Computed values

## hafnium zirconium oxide (HfZrO$_4$) (space group Pc, no. 7), $\mathrm{Y_{Hf}}$-$\mathrm{C_{O}}$ associate, atomically ordered alloy, global-minimum geometry for each charge state q
DFT (r2SCAN) results
remark: the pair may not be bound; not checked against measurements
V$_{rel}$ (q = -2, E$_F$ = VBM): 13.9 Å³
relaxation volume for q = -2, E$_F$ at the CBM: 9.7 Å³

## chlorinated rutile TiO2(110), with 2.6 terminal Cl and 2.6 bridging Cl per nm², recoil ejection of Cl from the surface, outermost Cl atom with 1 Cl-Ti bond to the surface, recoil along the outward surface normal, 1.15 nm² cell, 0 K
DFT (r2SCAN) results
interatomic distance in the Cl–Ti bond to the surface before momentum transfer: 2.21 Å
initial Bader charge of the Cl recoil atom: -0.49 e
avg. Bader charge (bonded Ti neighbors, pre-kick): 2.22 e

## InAl3As4 (space group P-43m), C on Al's site, an ordered alloy
DD-RSH-CAM results
remark: this method missed its lab check on levels
0–0 transition energy for hole capture starting from charge state 0: 1.36 eV
reorganization energy for hole capture by the q = 0 defect: 0.20 eV
average vibrational quantum for hole capture by a center of charge 0: 31 meV
lower limit of the Huang-Rhys parameter for hole capture at q = 0: 6.4
classical barrier ΔE$_b$ for non-radiative hole capture in the 0 charge state: 1.70 eV
free-to-bound emission peak (radiative hole capture, initial q = 0): 1.16 eV

## alpha-quartz GeO$_2$, point defect $\mathrm{F_{O}}$, net magnetization 0 μB (q = +1), 1 μB (q = 0)
DD-r2SCAN results
remark: one charge is never the lowest (negative U); such values missed their lab check
ΔE$_{rel}$ at q = +1, initial geometry q = 0: 2.73 eV

## C_O-H complex near the a-SiO$_2$/a-InGaZnO$_4$ interface, in the amorphous InGaZnO$_4$, 1.7 Å away from interface 1
DFT (r2SCAN) results
remark: one site in one model; includes a wider rearrangement of the stack; the passivant doesn't stay bonded at the defect; not checked against measurements
E$_b$(H) at constant q = +3 (vs. free H atom, E$_b$ > 0 means bound): 3.30 eV

## breaking of the Zr-O bond by H$_3$PO$_4$(aq) in zirconium silicate modeled as the cluster Zr(OH)$_3$-OSi(OH)$_3$, pathway with the entering group first bound to the metal, at 1 M etchant with 3 more explicit waters
ωB97M-V/SMD//B3LYP-D4 results
remark: this method missed its lab check; includes the metal's uptake of water; the metal may hold too few waters; forms with a further bridge, which can be much lower, were left out
TS3 free energy vs. free reactants (Zr-O bond rupture, 25 °C): -34.2 kJ mol⁻¹
product-complex free energy at 25 °C, referenced to the free reactants: -60.5 kJ mol⁻¹

## monoclinic (P21/c) Hf0.25Zr0.75O2 with Gd on 6.25% of the cation sites and compensating vacancies on 1.56% of the O sites, stress-free, one quasi-random Zr23Hf7Gd2O63 cell
r2SCAN+rVV10 results
cell angle beta: 99.1 °
volume/cation: 35.46 Å³

## reaction Si$_3$H$_8$* → SiH$_3$SiH$_2$SiH$_2$* + H* on Ni-terminated δ-Ni$_2$Si(100) (axes b < a < c) precovered with 5.7 Cl per nm², 1.05 nm² surface supercell
rev-vdW-DF2 results
remark: this method missed its lab check on clean surfaces' barriers
E$_{TS}$ − E(gas-phase reactant): -1.41 eV
change in transition-state energy from the clean surface, with both energies relative to the gas: 2.06 eV